Simulation summary

According to DFT (PBEsol), RuCo3Ni2(110) [Pmmm] (4.1 Å film) has a WF of 5.2 eV. At the DFT (PBE) level, TaTiC2 [P4/mmm] shows a unit cell dimension a of 3.123 angstrom and a lattice parameter c of 4.409 angstrom. According to DFT (PBEsol), neutral antisite antimony on the platinum sublattice in pyrite-type PtSb2 [Pa-3] (24-atom cell) has a DOS near E_F (about ±0.4 eV) of 0.286 states/eV per atom. According to rev-vdW-DF2, substitutional bismuth on the selenium site in MoSeTe [P-6m2] (1 in 8) has a substitution energy of 1.9 eV. At the HSE06@PBE level, a two-dimensional crystal of LiO4I [I41/a] (2 layers) shows a calculated electronic band gap of 4.0 eV. At the DFT (r2SCAN) level, substitutional lead on the indium site (next to 6 In and 6 Ti) in ZrTiInN [P-6m2] (1 in 8) shows a DOS near E_F (about ±0.4 eV) of 0.514 states/eV per atom. According to DFT (r2SCAN), ScAgGe [P31m] has a unit cell dimension a of 6.883 angstrom and a lattice parameter c of 4.031 angstrom. At the DFT (r2SCAN) level, ordered W0.8Mo0.2N [Amm2] shows a DOS near E_F (about ±0.4 eV) of 0.506 states/eV per atom. At the DFT (PBEsol) level, GeTe [P4/nmm] shows an E_f of -0.1 eV/atom. Measurements on GeTe (R3m) find a formation enthalpy of -7.8 kcal/mol (298 K). According to DFT (PBE), a neutral arsenic vacancy defect (site 2 of 4) in Ga2Al3As4Sb [Cm] (30-atom cell, from the pure elements) (remark: doubtful) has an energy of formation of 3.8 eV. At the DFT (PBEsol) level, In3NPAs [Imm2] shows an arithmetic mean of the Voigt and Reuss shear moduli of 30.45 GPa, an E_Hill of 80.68 GPa, a Poisson's ratio from the Hill-averaged bulk and shear moduli of 0.325, a Vickers hardness predicted by an empirical model of 4.597 GPa, a longitudinal wave speed c_L in a polycrystal of 4.528 km/s and a transverse wave speed c_T in a polycrystalline solid of 2.306 km/s. At the DFT (PBEsol) level, In5GaAl2P8 [Fmm2] shows an E_f of -0.3 eV/atom.